Relaxed structures from a DFT study of interstitial Ag at the S core of the 30° Shockley partial in ZnS (F-43m)

They can include metastable forms and reference structures, such as a clean host or a free molecule. Learned potentials proposed many of the starting structures, and made any amorphous part.

The defect in the dipole's cell (AgS288Zn288, charge +1), relaxed in r2SCAN:
577
Lattice="20.4859 -18.6917 0.9476 19.2474 18.6917 -1.1336 0 0 15.2456" pbc="T T T"
S 10.451 8.907 -0.536
Zn 25.9 9.753 -0.539
S 12.681 12.035 -0.453
S 25.887 12.063 -0.508
S 14.919 5.81 -0.381
S 21.559 5.83 -0.358
Zn 17.119 6.585 -0.352
Zn 23.737 6.632 -0.423
S 17.099 8.924 -0.391
S 23.712 8.95 -0.447
Zn 12.663 9.677 -0.447
Zn 19.299 9.708 -0.393
S 19.301 12.042 -0.378
Zn 14.9 12.799 -0.386
Zn 21.503 12.836 -0.413
S 21.526 15.168 -0.351
Zn 21.622 3.504 -0.269
Zn 17.163 15.936 -0.305
S 24.024 -0.408 -0.067
Zn 12.964 0.328 -0.068
Zn 19.615 0.386 -0.083
Zn 26.151 0.437 -0.098
S 10.84 -0.456 -0.008
S 15.383 -3.51 0.147
S 22.004 -3.506 0.096
Zn 17.56 -2.726 0.086
Zn 24.197 -2.747 0.123
S 28.743 -3.454 0.228
S 13.256 -6.632 0.335
S 26.524 -6.615 0.252
Zn 28.731 -5.84 0.322
Zn 10.992 -2.703 0.3
Zn 8.843 -5.849 0.516
Zn 30.981 -2.78 0.543
S 8.804 -3.543 0.564
S 35.427 -3.546 0.626
Ag 7.777 -0.303 0.65
Zn 4.484 -2.726 0.72
S 4.567 -0.386 0.844
S 31.171 -0.402 0.805
S 37.754 -0.413 0.758
Zn 35.59 0.388 0.801
Zn 2.397 0.405 0.91
S 35.742 2.717 0.981
Zn 4.851 3.491 1.124
Zn 31.468 3.606 1.111
S 31.448 5.9 1.176
Zn 29.248 0.628 1.314
S 29.254 2.873 1.348
Zn 7.141 6.548 1.307
S 9.446 2.645 1.41
Zn 27.024 6.689 1.351
S 27.014 8.992 1.358
Zn 24.796 12.846 1.41
Zn 11.652 3.459 1.515
S 11.591 5.807 1.45
S 24.858 5.856 1.48
Zn 13.799 6.576 1.515
Zn 20.442 6.609 1.545
S 13.783 8.924 1.468
S 20.413 8.938 1.511
Zn 15.991 9.694 1.512
Zn 22.605 9.731 1.464
S 16.002 12.037 1.521
S 22.598 12.055 1.485
Zn 18.211 12.82 1.532
S 16.136 2.716 1.626
S 22.742 2.715 1.645
Zn 18.322 3.493 1.647
Zn 24.89 3.542 1.561
S 18.252 5.826 1.56
S 18.247 15.158 1.593
Zn 20.457 15.959 1.568
S 14.169 -0.402 1.849
S 20.734 -0.401 1.837
S 27.323 -0.389 1.836
Zn 16.329 0.387 1.815
Zn 22.898 0.392 1.822
Zn 9.957 0.357 1.939
S 23.095 -15.953 2.038
S 18.685 -3.504 2
S 25.355 -3.498 2.047
Zn 14.265 -2.723 2.046
Zn 20.871 -2.733 1.989
Zn 18.704 -15.17 2.062
S 25.388 -12.854 2.145
S 18.762 -12.839 2.129
Zn 20.971 -12.053 2.112
S 20.986 -9.717 2.126
Zn 23.194 -8.951 2.141
S 16.553 -6.61 2.135
S 23.184 -6.607 2.099
Zn 25.39 -5.854 2.141
Zn 18.745 -5.833 2.088
Zn 27.56 -2.758 2.095
Zn 14.41 -12.029 2.206
S 27.629 -9.774 2.222
S 14.388 -9.717 2.238
Zn 16.585 -8.932 2.161
S 29.843 -6.62 2.244
Zn 12.145 -5.853 2.242
S 12.101 -3.546 2.185
Zn 29.834 -8.99 2.303
Zn 9.97 -8.932 2.373
S 9.948 -6.626 2.408
Zn 32.066 -5.886 2.396
S 32.101 -3.523 2.451
Zn 34.341 -2.771 2.534
Zn 7.744 -2.745 2.535
S 5.544 -3.526 2.615
S 34.472 -0.422 2.695
Zn 32.344 0.429 2.733
Zn 38.864 0.396 2.668
S 1.302 -0.393 2.81
Zn 5.694 0.407 2.804
Zn 34.694 3.53 2.896
S 7.813 -0.462 2.991
S 5.97 2.735 3.037
S 32.48 2.738 2.999
Zn 30.351 6.685 3.094
Zn 8.252 3.397 3.249
S 8.243 5.775 3.237
S 28.146 5.928 3.246
Zn 28.119 3.642 3.266
Zn 10.453 6.562 3.339
S 10.456 8.927 3.277
Zn 25.904 9.762 3.274
S 25.896 12.074 3.305
S 14.934 5.827 3.433
Zn 23.74 6.638 3.388
S 17.107 8.934 3.421
S 23.717 8.958 3.365
Zn 12.669 9.688 3.366
Zn 19.308 9.715 3.419
S 12.685 12.044 3.359
S 19.31 12.049 3.433
Zn 14.904 12.804 3.426
Zn 21.512 12.843 3.4
S 12.817 2.709 3.463
S 26.011 2.744 3.471
Zn 15.012 3.489 3.52
Zn 21.625 3.509 3.542
S 21.562 5.835 3.454
Zn 17.134 6.597 3.461
S 21.536 15.174 3.463
Zn 17.167 15.941 3.506
S 19.452 2.717 3.566
S 17.446 -0.393 3.739
S 24.025 -0.407 3.744
Zn 19.616 0.39 3.728
Zn 26.152 0.439 3.713
S 10.999 -0.45 3.84
Zn 13.133 0.391 3.767
Zn 22 -15.168 3.944
S 22.006 -3.505 3.907
Zn 17.564 -2.722 3.896
Zn 24.199 -2.746 3.934
S 19.781 -15.961 3.96
S 22.065 -12.831 4.013
Zn 24.284 -12.066 4.042
Zn 17.682 -12.048 4.041
Zn 19.884 -8.942 4.032
S 19.862 -6.609 3.996
Zn 15.441 -5.828 4.041
Zn 22.06 -5.844 3.998
S 15.385 -3.506 3.955
S 28.743 -3.451 4.038
S 15.478 -12.841 4.101
S 17.682 -9.721 4.061
S 24.305 -9.719 4.05
Zn 26.522 -8.969 4.109
S 13.256 -6.623 4.142
S 26.524 -6.607 4.058
Zn 28.732 -5.837 4.131
Zn 11.016 -2.773 4.098
Zn 13.285 -8.935 4.15
S 11.082 -9.703 4.265
Zn 8.855 -5.859 4.339
S 8.844 -3.555 4.408
S 35.43 -3.541 4.437
Zn 30.981 -2.778 4.353
Zn 4.493 -2.711 4.54
S 31.169 -0.4 4.615
S 37.758 -0.409 4.565
Zn 35.593 0.389 4.61
S 4.55 -0.378 4.675
Zn 2.393 0.417 4.728
S 35.743 2.718 4.792
Zn 4.843 3.518 4.927
Zn 31.468 3.605 4.92
S 31.449 5.899 4.983
Zn 29.246 0.629 5.124
Zn 7.123 6.598 5.106
S 9.43 2.683 5.195
S 29.254 2.873 5.158
Zn 27.026 6.692 5.162
S 27.017 8.995 5.169
Zn 24.807 12.863 5.224
Zn 11.644 3.46 5.333
S 11.591 5.812 5.261
S 24.859 5.858 5.291
Zn 13.8 6.58 5.328
S 13.785 8.928 5.279
S 20.418 8.944 5.324
Zn 15.994 9.697 5.324
Zn 22.611 9.739 5.277
S 16.005 12.04 5.332
S 22.608 12.064 5.297
Zn 18.214 12.822 5.343
S 16.147 2.721 5.447
Zn 24.892 3.544 5.372
S 18.257 5.831 5.375
Zn 20.447 6.615 5.358
S 18.249 15.16 5.404
Zn 20.46 15.963 5.38
S 22.743 2.717 5.457
Zn 18.333 3.499 5.463
S 20.736 -0.4 5.647
S 27.322 -0.388 5.647
Zn 9.731 0.361 5.561
Zn 16.352 0.393 5.642
Zn 22.9 0.393 5.633
S 14.192 -0.395 5.698
S 23.091 -15.942 5.848
S 18.687 -3.503 5.809
Zn 20.873 -2.732 5.8
Zn 18.707 -15.169 5.872
S 18.764 -12.838 5.94
Zn 20.974 -12.054 5.922
S 20.988 -9.717 5.937
S 16.556 -6.61 5.943
S 23.186 -6.607 5.911
Zn 18.748 -5.833 5.898
S 25.355 -3.497 5.859
Zn 27.561 -2.757 5.907
Zn 14.281 -2.723 5.861
S 25.381 -12.831 5.953
Zn 14.411 -12.03 6.015
S 14.391 -9.719 6.043
S 27.624 -9.737 6.03
Zn 23.196 -8.951 5.952
Zn 16.587 -8.933 5.97
Zn 25.391 -5.853 5.953
S 12.116 -3.532 6.005
Zn 29.836 -8.977 6.116
S 29.845 -6.609 6.056
Zn 12.153 -5.843 6.056
Zn 9.975 -8.936 6.187
S 9.961 -6.63 6.226
Zn 32.068 -5.881 6.208
S 32.101 -3.518 6.262
Zn 34.34 -2.768 6.344
Zn 7.772 -2.707 6.333
S 5.571 -3.509 6.423
S 34.468 -0.42 6.502
Zn 32.341 0.431 6.543
Zn 38.859 0.399 6.48
S 1.294 -0.39 6.619
S 7.806 -0.407 6.585
Zn 5.687 0.439 6.562
Zn 34.693 3.533 6.707
S 32.479 2.74 6.81
S 5.954 2.761 6.838
Zn 30.354 6.674 6.904
Zn 8.216 3.485 7.013
S 8.229 5.834 7.028
Zn 28.119 3.639 7.077
S 28.146 5.925 7.055
S 10.457 8.932 7.088
Zn 25.905 9.765 7.085
S 25.898 12.076 7.117
S 14.928 5.824 7.245
Zn 10.456 6.568 7.151
Zn 23.741 6.639 7.2
S 17.105 8.932 7.233
S 23.718 8.959 7.176
Zn 12.67 9.689 7.178
Zn 19.306 9.715 7.231
S 12.685 12.044 7.171
S 19.311 12.05 7.244
Zn 14.903 12.804 7.237
Zn 21.513 12.846 7.21
S 12.805 2.708 7.27
S 26.01 2.742 7.282
Zn 15.001 3.485 7.335
S 21.563 5.835 7.266
Zn 17.129 6.595 7.274
S 21.542 15.176 7.272
Zn 17.161 15.94 7.314
S 19.456 2.717 7.381
Zn 21.628 3.51 7.355
S 10.928 -0.433 7.531
Zn 19.626 0.39 7.543
Zn 26.151 0.437 7.525
S 17.459 -0.396 7.558
S 24.024 -0.408 7.556
Zn 13.056 0.391 7.592
S 22.005 -3.506 7.72
Zn 17.57 -2.725 7.709
Zn 24.199 -2.748 7.747
S 19.779 -15.959 7.772
Zn 21.998 -15.166 7.757
S 22.065 -12.829 7.826
Zn 19.884 -8.942 7.843
S 19.861 -6.609 7.809
Zn 22.06 -5.845 7.81
S 15.394 -3.51 7.767
S 15.477 -12.838 7.913
Zn 24.283 -12.062 7.859
Zn 17.683 -12.047 7.852
S 17.682 -9.72 7.873
S 24.305 -9.716 7.865
Zn 26.519 -8.96 7.928
S 13.265 -6.634 7.945
S 26.523 -6.6 7.873
Zn 15.447 -5.831 7.851
Zn 28.733 -5.833 7.945
S 28.744 -3.447 7.851
Zn 11.005 -2.719 7.922
Zn 13.289 -8.943 7.957
S 11.088 -9.717 8.072
Zn 8.856 -5.847 8.144
S 8.842 -3.543 8.206
S 35.426 -3.542 8.248
Zn 30.982 -2.777 8.166
Zn 4.502 -2.704 8.345
S 31.172 -0.399 8.428
S 37.742 -0.41 8.368
Zn 35.581 0.392 8.419
S 4.566 -0.372 8.451
Zn 2.403 0.412 8.53
Zn 9.023 0.344 8.587
S 35.74 2.72 8.604
Zn 4.837 3.512 8.745
Zn 31.468 3.605 8.734
S 31.448 5.899 8.798
Zn 29.247 0.628 8.937
S 9.332 2.682 8.917
Zn 7.12 6.598 8.929
S 29.254 2.872 8.97
Zn 27.024 6.683 8.972
S 27.015 8.985 8.977
Zn 24.802 12.86 9.034
Zn 11.585 3.391 9.131
S 11.568 5.769 9.068
S 24.858 5.853 9.102
Zn 13.774 6.556 9.139
S 13.775 8.91 9.09
S 20.413 8.939 9.135
Zn 15.983 9.686 9.135
Zn 22.606 9.735 9.087
S 15.997 12.031 9.142
S 22.603 12.059 9.108
Zn 24.891 3.54 9.184
S 18.251 5.826 9.186
Zn 20.441 6.61 9.17
Zn 18.206 12.816 9.152
S 18.239 15.154 9.212
Zn 20.448 15.957 9.182
S 16.139 2.714 9.257
S 22.743 2.713 9.269
Zn 18.323 3.493 9.275
Zn 16.332 0.384 9.445
Zn 22.9 0.39 9.447
S 14.177 -0.403 9.488
S 20.736 -0.402 9.464
S 27.322 -0.388 9.459
S 18.686 -3.504 9.626
Zn 20.872 -2.734 9.614
S 23.087 -15.945 9.66
Zn 18.704 -15.167 9.683
Zn 20.973 -12.053 9.735
S 20.988 -9.717 9.75
S 23.186 -6.608 9.725
Zn 18.745 -5.834 9.712
S 25.355 -3.498 9.673
Zn 27.561 -2.757 9.72
Zn 14.267 -2.727 9.665
S 18.763 -12.837 9.752
S 25.38 -12.835 9.769
Zn 14.41 -12.028 9.829
S 27.623 -9.737 9.847
Zn 23.197 -8.952 9.769
Zn 16.585 -8.932 9.784
S 16.553 -6.61 9.759
Zn 25.391 -5.855 9.77
S 12.117 -3.559 9.796
S 14.388 -9.717 9.859
Zn 29.836 -8.979 9.929
S 29.844 -6.61 9.869
Zn 12.156 -5.857 9.854
Zn 9.976 -8.957 9.989
S 9.967 -6.656 10.014
Zn 32.068 -5.882 10.02
S 32.101 -3.519 10.075
Zn 7.777 -2.713 10.134
S 5.566 -3.514 10.234
Zn 34.341 -2.769 10.157
S 7.808 -0.413 10.329
S 34.471 -0.42 10.317
Zn 38.836 0.401 10.28
S 1.263 -0.394 10.403
Zn 5.677 0.39 10.376
Zn 32.343 0.43 10.358
Zn 34.693 3.532 10.52
S 32.479 2.739 10.624
S 5.935 2.727 10.654
Zn 30.352 6.678 10.719
Zn 8.192 3.44 10.804
S 8.226 5.8 10.839
Zn 28.119 3.639 10.889
S 28.145 5.924 10.868
S 10.454 8.917 10.898
Zn 25.897 9.745 10.893
S 25.887 12.053 10.925
Zn 10.45 6.549 10.957
Zn 23.736 6.629 11.011
S 17.096 8.922 11.043
S 23.709 8.946 10.987
Zn 12.665 9.68 10.988
Zn 19.296 9.705 11.041
S 12.683 12.037 10.982
Zn 14.901 12.8 11.048
Zn 21.499 12.833 11.018
S 12.778 2.675 11.067
S 26.011 2.741 11.095
Zn 14.97 3.465 11.137
S 14.914 5.808 11.054
S 21.558 5.828 11.077
Zn 17.115 6.583 11.083
S 19.297 12.039 11.054
S 21.515 15.162 11.078
Zn 17.162 15.938 11.126
S 19.449 2.712 11.192
Zn 21.622 3.503 11.166
S 10.969 -0.559 11.273
Zn 26.152 0.437 11.337
S 17.441 -0.398 11.369
S 24.026 -0.409 11.369
Zn 13.015 0.343 11.393
Zn 19.611 0.385 11.354
S 22.005 -3.507 11.532
Zn 17.558 -2.725 11.522
S 19.775 -15.959 11.583
Zn 21.995 -15.165 11.568
S 22.065 -12.829 11.639
S 19.861 -6.61 11.621
Zn 22.059 -5.846 11.623
S 15.38 -3.508 11.581
Zn 24.199 -2.749 11.559
S 15.476 -12.839 11.725
Zn 24.286 -12.068 11.677
Zn 17.682 -12.048 11.664
S 17.681 -9.721 11.686
S 24.306 -9.722 11.681
Zn 19.883 -8.943 11.656
S 26.524 -6.61 11.689
Zn 15.436 -5.828 11.665
S 28.743 -3.451 11.663
Zn 26.523 -8.973 11.752
Zn 13.283 -8.937 11.773
S 13.252 -6.627 11.766
Zn 28.731 -5.837 11.758
Zn 11.03 -2.759 11.751
S 11.081 -9.711 11.891
Zn 8.857 -5.912 11.932
S 8.863 -3.623 11.964
Zn 30.981 -2.779 11.978
S 35.426 -3.545 12.06
Zn 4.472 -2.725 12.145
S 4.457 -0.392 12.214
S 31.172 -0.401 12.241
S 37.753 -0.411 12.189
Zn 35.589 0.388 12.235
Zn 2.324 0.421 12.32
Zn 9.213 0.364 12.294
S 35.741 2.718 12.416
Zn 31.467 3.605 12.546
Zn 4.84 3.499 12.559
S 31.447 5.899 12.611
Zn 29.248 0.627 12.75
S 9.354 2.664 12.719
S 29.254 2.872 12.783
Zn 7.138 6.548 12.76
Zn 27.023 6.683 12.785
S 27.012 8.985 12.791
Zn 24.777 12.818 12.842
Zn 11.602 3.391 12.936
S 11.569 5.766 12.878
S 24.857 5.852 12.914
Zn 13.774 6.553 12.949
S 13.774 8.907 12.901
S 20.403 8.929 12.946
Zn 15.981 9.684 12.946
Zn 22.596 9.717 12.898
S 22.581 12.038 12.917
Zn 24.89 3.539 12.995
S 18.244 5.819 12.995
Zn 20.435 6.601 12.98
S 15.996 12.029 12.954
Zn 18.205 12.814 12.965
S 18.24 15.153 13.026
Zn 20.45 15.956 12.997
S 16.127 2.71 13.062
S 22.741 2.712 13.08
Zn 18.313 3.487 13.082
S 14.16 -0.407 13.309
S 20.733 -0.403 13.271
S 27.323 -0.39 13.272
Zn 16.316 0.381 13.262
Zn 22.897 0.389 13.256
S 18.682 -3.505 13.434
Zn 20.869 -2.735 13.424
S 23.079 -15.946 13.475
Zn 18.704 -15.169 13.497
Zn 20.972 -12.055 13.548
S 23.185 -6.609 13.536
Zn 18.742 -5.834 13.522
S 25.355 -3.5 13.484
Zn 27.56 -2.759 13.531
Zn 14.258 -2.726 13.483
S 25.384 -12.851 13.587
S 18.762 -12.839 13.564
Zn 14.409 -12.028 13.64
S 20.987 -9.719 13.562
Zn 23.195 -8.954 13.58
Zn 16.583 -8.932 13.594
S 16.55 -6.61 13.569
Zn 25.39 -5.856 13.581
S 7.605 -0.589 13.599
S 27.628 -9.773 13.665
S 14.386 -9.717 13.67
Zn 29.833 -8.992 13.74
S 29.843 -6.621 13.68
Zn 12.144 -5.856 13.683
S 12.106 -3.556 13.651
Zn 9.97 -8.944 13.811
S 9.95 -6.641 13.847
Zn 32.066 -5.888 13.831
Zn 7.737 -2.873 13.849
S 32.101 -3.524 13.886
S 5.513 -3.562 14.038
Zn 34.34 -2.772 13.969
S 34.472 -0.423 14.13
Zn 5.569 0.4 14.102
Zn 38.853 0.395 14.107
S 1.288 -0.396 14.244
Zn 32.344 0.429 14.169
Zn 34.693 3.532 14.331
S 32.48 2.738 14.435
S 5.956 2.695 14.468
Zn 30.351 6.68 14.531
Zn 8.254 3.317 14.665
Zn 28.119 3.639 14.701
S 8.244 5.718 14.671
S 28.145 5.925 14.68
Zn 10.447 6.538 14.767
S 12.78 2.682 14.883
S 26.01 2.742 14.906
Zn 14.973 3.464 14.946
S 19.449 2.713 14.999
S 17.447 -0.399 15.174
S 19.777 -15.962 15.397
Zn 21.995 -15.168 15.385
S 19.859 -6.609 15.431
Zn 22.057 -5.845 15.432
S 15.476 -12.839 15.536
S 22.064 -12.832 15.452
Zn 24.285 -12.071 15.487
Zn 17.681 -12.048 15.475
S 17.68 -9.721 15.496
S 24.306 -9.725 15.49
Zn 19.881 -8.942 15.466
Zn 15.439 -5.83 15.476
Zn 26.524 -8.979 15.555
Zn 13.285 -8.941 15.586
S 11.081 -9.71 15.704
